| Crystal | System | Method | Remark | n/N$_D$ |
|---|---|---|---|---|
| crystalline InGaZnO$_4$ (R3m) containing 4.9×10²⁰ cm⁻³ of substitutional Ta on 4% of the Ga positions | non-SOC calculation, crystal with distinct Ga and Zn layers, ordered array of charge-neutral dopants, undoped lattice constants from r2SCAN | TASK on r2SCAN geometries | not checked against measurements | 2 |
| heavily selenium-doped 3C-SiC (F-43m) with 1.56% carbon-site substitution (7.6×10²⁰ cm⁻³) | without spin-orbit coupling, periodic arrangement of neutral dopant atoms, undoped bulk r2SCAN cell dimensions | TASK on r2SCAN geometries | not checked against measurements | 2 |
| P63mc InN containing 2.0×10²¹ cm⁻³ of Si_In substitutional defects (6.25% of In sites) | without spin-orbit coupling, periodic arrangement of neutral dopant atoms, undoped bulk r2SCAN cell dimensions | TASK on r2SCAN geometries | not checked against measurements | 1 |
| Zn$_2$SnO$_4$ (P$_{4122}$) with 3.12% of the Zn atoms replaced by Ti (7.7×10²⁰ cm⁻³) | charge-neutral periodic doping, site bonded to 6 oxygen atoms, cell fixed to the undoped r2SCAN lattice, no spin-orbit interaction | TASK on r2SCAN geometries | not checked against measurements; one dopant per cell can't show mixed charge states | 1 |
| BAs (F-43m) with Se replacing 1.56% of the As atoms (5.7×10²⁰ cm⁻³) | without spin-orbit coupling, periodic arrangement of neutral dopant atoms, undoped bulk r2SCAN cell dimensions | TASK on r2SCAN geometries | not checked against measurements | 1 |
| crystalline InGaZnO$_4$ (R3m) containing 4.9×10²⁰ cm⁻³ of substitutional Ge on 4% of the Ga positions | non-SOC calculation, crystal with distinct Ga and Zn layers, ordered array of charge-neutral dopants, undoped lattice constants from r2SCAN | r²SCAN | not checked against measurements | 1 |
| 4H-SiC (space group P6₃mc) with 1.56% of the C atoms replaced by Bi (7.6×10²⁰ cm⁻³) | dopants: neutral and periodic, site: hexagonal, neighbors: 4 Si, lattice: undoped r2SCAN, site symmetry: 3m, SOC: off | TASK on r2SCAN geometries | not checked against measurements; another form is close in energy, and other methods may prefer it; one dopant per cell can't show mixed charge states | 1 |
| Zn$_2$SnO$_4$ (P$_{4122}$) with 1.56% of the O atoms replaced by Cl (7.7×10²⁰ cm⁻³) | periodic array of neutral dopants, site beside 3 Zn and 1 Sn, at the undoped r2SCAN lattice, no spin-orbit coupling | LAK on r2SCAN geometries | not checked against measurements | 1 |
| GaSb (F-43m) at 6.25% S occupancy of the Sb site (1.1×10²¹ S atoms per cm³) | non-SOC calculation, ordered array of charge-neutral dopants, undoped r2SCAN+rVV10 cell parameters | r²SCAN | not checked against measurements | 1 |
| Si-doped cubic BN (F-43m) with 1.56% of the B sites substituted (1.3×10²¹ cm⁻³) | without spin-orbit coupling, periodic arrangement of neutral dopant atoms, undoped bulk r2SCAN cell dimensions | LAK on r2SCAN geometries | not checked against measurements | 1 |